First-principles data

low-density amorphous InGaZnO₄ (5.53 g/cm³), O atom (bonded to 1 In, 2 Ga and 1 Zn; 2.93 Å from the defect) at an O vacancy holding two H (charge 0; as two H on metals; the missing O was bonded to 1 In and 2 Ga; nearest metals Ga at 1.6 Å, In at 2.2 Å, Ga at 2.5 Å, Zn at 2.9 Å and Ga at 3.6 Å) by r²SCAN (remark: not checked against measurements; a learned potential made the glass; with the core hole its sign may differ) => O 1s binding energy shift in the initial-state approximation, relative to the O mean in the pristine film 0.22 eV, initial-state oxygen 1s core-electron binding energy minus that of the same atom without the defect -0.17 eV